Simulation summary

We ran DFT (r2SCAN) on V₄GaC₂S in P-6m2, No. 187 and found that its B0 is 194 GPa.

We ran DFT (r2SCAN) on Rh₃PdGe₂ in Pmc2₁, No. 26 and found that its B0 is 198 GPa.